First-principles data

EuSe2 (Fddd); r2SCAN+U; energy of the trivalent state above the divalent one 0.58 eV per ion; shrinkage in volume from the divalent to the trivalent state 6.2 %